Simulation summary

## HfSiO4 (space group I41/amd), La on Hf's site next to a vacancy of O, charge +1, atom: Hf with 7 O at 2.03 to 2.40 Å, 2.5 Å from the defect
r²SCAN ΔSCF results
remark: such values missed their lab check, which had only other elements; the frozen core may make Hf's shifts 10 to 20% too large
core-level Hf 4f binding-energy shift (relative to the perfect crystal): 0.50 eV
initial-state part of the Hf 4f shift (relative to the perfect crystal): 0.47 eV
final-state (screening) part of the Hf 4f shift (relative to the perfect crystal): 0.03 eV

## amorphous indium gallium zinc oxide with an atomic ratio of In:Ga:Zn = 2:1:1, In atom (neighbours O at 2.06, 2.08, 2.12, 2.12 and 2.39 Å; nearest metal In at 3.10 Å; 2.15 Å from the defect) at an O vacancy (charge +2; the missing O was bonded to 3 In and 1 Ga; nearest metals In at 2.2 Å, In at 2.3 Å, Ga at 2.4 Å, In at 2.5 Å and In at 3.3 Å)
DFT-r2SCAN results
remark: not checked against measurements; a learned potential made the glass; without the cell's charged background, about 0.2 eV higher per unit of positive charge; with the core hole its sign may differ
initial-state In 1s binding-energy shift (relative to its element's mean in the defect-free film): 0.67 eV
initial-state In 1s binding-energy shift (relative to the same atom without the defect): 0.64 eV

## gas-phase insertion MoH2(EtCp)2 + SiH2 → MoH(EtCp)2(SiH3)
transition-state theory with Eckart tunneling on ωB97M-V//ωB97X-D3(BJ) results
remark: this method missed its lab check on rates; in ωB97M-V at 300 °C it's limited by collisions, so only an upper bound; overstated, as the saddle lies below the reactants; may be far slower at low pressure
log10 of the reaction probability per collision (100 °C, high-pressure limit): 0.0
log10 of the reaction probability per collision (200 °C, high-pressure limit): 0.0
log10 of the reaction probability per collision (300 °C, high-pressure limit): 0.0
log10 of the reaction probability per collision (400 °C, high-pressure limit): -0.2

## amorphous In-Ga-Zn oxide (In:Ga:Zn = 5:1:6), Zn atom (neighbours O at 1.92, 1.94, 1.96 and 2.10 Å; nearest metal Zn at 3.05 Å; 1.87 Å from the defect) at an O vacancy (charge +2; the missing O was bonded to 1 In, 1 Ga and 2 Zn; nearest metals Zn at 1.9 Å, Zn at 2.2 Å, Ga at 2.4 Å, In at 2.6 Å and Zn at 3.1 Å)
HSE06 ΔSCF on r²SCAN geometries results
remark: not checked against measurements; a learned potential made the glass; without the cell's charged background, about 0.2 eV higher per unit of positive charge
core-level Zn 2p binding-energy shift (relative to its element's mean in the defect-free film): 0.38 eV